Relaxed structures from a DFT study of the gas-phase ligand exchange Rh(CH2CHCH2)3 + Al(N(CH3)2)3 → Rh(CH2CHCH2)2(N(CH3)2) + Al(CH2CHCH2)(N(CH3)2)2

They can include metastable forms and fragments. Learned potentials proposed many of the starting structures.

The products' complex (1 Al, 15 C, 33 H, 3 N and 1 Rh atoms, singlet), relaxed in ωB97X-D3(BJ):
53
pbc="F F F"
Rh -0.068 1.041 1.559
C -1.843 1.389 2.687
H -1.903 1.095 3.74
H -2.655 1.01 2.065
C -1.24 2.635 2.369
H -0.725 3.188 3.16
C -0.992 2.976 1.027
H -1.723 2.748 0.253
H -0.343 3.832 0.827
C -0.563 -4.255 -0.764
H -0.791 -4.368 0.303
H -1.086 -4.921 -1.457
C 0.324 -3.35 -1.199
H 0.505 -3.296 -2.281
C 1.06 -2.344 -0.377
H 1.044 -2.623 0.687
H 2.118 -2.314 -0.698
C 0.861 -0.659 2.614
H 1.706 -0.963 1.999
H 0.234 -1.477 2.977
C 0.919 0.523 3.375
H 0.273 0.619 4.254
C 1.516 1.693 2.831
H 1.425 2.626 3.395
H 2.429 1.611 2.242
Al 0.295 -0.557 -0.828
C -2.314 0.574 -0.612
H -2.875 -0.122 -1.257
H -1.854 1.324 -1.27
H -3.054 1.073 0.04
N -1.294 -0.144 0.155
C -1.924 -1.308 0.79
H -1.171 -1.921 1.295
H -2.422 -1.943 0.036
H -2.683 -1.009 1.534
C 1.286 2.127 -0.923
H 0.264 2.319 -1.268
H 1.628 2.99 -0.326
H 1.929 2.06 -1.817
N 1.347 0.888 -0.134
C 2.76 0.56 0.059
H 3.245 0.341 -0.91
H 3.32 1.399 0.51
H 2.892 -0.324 0.694
C 1.111 -0.053 -3.532
H 1.411 -0.93 -4.146
H 0.85 0.759 -4.244
H 2.013 0.273 -2.988
N 0.036 -0.365 -2.621
C -1.081 -0.971 -3.309
H -1.805 -1.398 -2.596
H -0.764 -1.809 -3.966
H -1.631 -0.252 -3.953

The reactants' complex (1 Al, 15 C, 33 H, 3 N and 1 Rh atoms, singlet), relaxed in ωB97X-D3(BJ):
53
pbc="F F F"
Rh 0.808 -1.575 1.477
C -0.596 -2.657 2.754
H -1.312 -3.16 2.099
H -0.204 -3.27 3.571
C -0.69 -1.257 2.955
H -0.276 -0.821 3.871
C -1.002 -0.405 1.868
H -1.729 -0.732 1.123
H -0.935 0.676 2.004
C 2.258 -0.08 0.746
H 3.073 -0.673 0.318
H 1.926 0.765 0.14
C 2.122 -0.031 2.152
H 1.574 0.8 2.609
C 2.399 -1.194 2.913
H 2.16 -1.195 3.981
H 3.231 -1.841 2.625
C 1.819 -3.4 0.782
H 2.91 -3.469 0.835
H 1.273 -4.205 1.279
C 1.244 -2.717 -0.311
H 1.898 -2.19 -1.011
C -0.139 -2.422 -0.316
H -0.852 -3.161 0.058
H -0.531 -1.747 -1.083
Al -0.72 1.37 -1.272
C -1.915 -0.265 -3.26
H -2.841 -0.047 -3.829
H -1.073 0.165 -3.823
H -1.79 -1.368 -3.254
N -1.975 0.286 -1.92
C -3.124 -0.197 -1.184
H -3.089 -1.295 -1.033
H -4.071 0.028 -1.713
H -3.182 0.272 -0.191
C 1.688 2.628 -2.119
H 1.954 2.895 -3.162
H 1.152 3.486 -1.685
H 2.642 2.509 -1.563
N 0.873 1.433 -2.066
C 1.519 0.296 -2.685
H 2.491 0.065 -2.204
H 1.724 0.47 -3.76
H 0.891 -0.604 -2.607
C -0.11 3.104 0.907
H -0.07 4.21 0.848
H -0.324 2.848 1.966
H 0.896 2.722 0.673
N -1.098 2.549 0.007
C -2.439 3.003 0.311
H -2.778 2.666 1.313
H -3.158 2.625 -0.431
H -2.505 4.109 0.301

An intermediate (1 Al, 15 C, 33 H, 3 N and 1 Rh atoms, singlet), relaxed in ωB97X-D3(BJ):
53
pbc="F F F"
Rh 1.369 -1.193 0.949
C 3.027 0.138 0.869
H 3.425 0.433 -0.104
H 3.781 -0.231 1.571
C 1.906 0.846 1.393
H 1.34 1.552 0.782
C 1.285 0.386 2.556
H 1.852 -0.08 3.364
H 0.333 0.838 2.836
C 2.001 -3.112 0.032
H 1.19 -3.805 0.263
H 2.349 -3.122 -1.003
C 2.903 -2.699 1.024
H 3.884 -2.331 0.711
C 2.444 -2.428 2.343
H 3.151 -1.957 3.034
H 1.741 -3.111 2.824
C -0.556 -2.414 1.538
H -0.153 -2.925 2.411
H -0.822 -3.051 0.69
C -1.254 -1.238 1.732
H -1.119 -0.756 2.706
C -2.155 -0.589 0.807
H -2.904 0.037 1.31
H -2.646 -1.299 0.125
Al -1.189 0.656 -0.471
C -2.514 2.151 -2.561
H -3.602 2.376 -2.541
H -2.008 2.964 -2.024
H -2.202 2.207 -3.627
N -2.218 0.868 -1.966
C -2.993 -0.174 -2.596
H -2.855 -1.145 -2.095
H -4.081 0.048 -2.572
H -2.727 -0.322 -3.666
C -1.223 2.698 1.568
H -1.957 3.528 1.472
H -1.73 1.88 2.103
H -0.413 3.074 2.23
N -0.722 2.255 0.288
C -0.063 3.339 -0.404
H -0.712 4.234 -0.503
H 0.235 3.046 -1.423
H 0.857 3.682 0.123
C 1.299 0.382 -1.724
H 1.667 1.269 -1.196
H 2.17 -0.213 -2.053
H 0.768 0.73 -2.63
N 0.401 -0.416 -0.878
C -0.049 -1.531 -1.73
H -0.574 -1.148 -2.621
H -0.736 -2.19 -1.185
H 0.801 -2.136 -2.081
